DFT results

InGaAs2 (P3m1), neutral In vacancy (site 1 of 3), 48-atom cell / r2SCAN (remark: doubtful: the moment doesn't fit the electron count, so bands are partly filled on this k-mesh) / theoretical gap between filled and empty levels 0.000 eV
gallium antimonide (GaSb) / SCAN / theoretical gap between filled and empty levels 0.090 eV
orthorhombic ZrSnS$_4$ (#74), neutral V$_{S}$ center (next to 1 Sn and 2 Zr), 24 atoms per supercell / PBEsol / theoretical gap between filled and empty levels 0.000 eV
rhombohedral boron carbide, Ga$_{C}$ center (2-fold site), substituted fraction x = 1/12 / rev-vdW-DF2 / theoretical gap between filled and empty levels 0.000 eV